Ge16Ni47P [No. 139] | r2SCAN | crystal density 9.27 g/cm^3 | decomposition energy ΔE_d (compound minus competing phases) 33 meV per atom | energy of cohesion 4.67 eV atom⁻¹ | N(E_F) 0.34 per eV per atom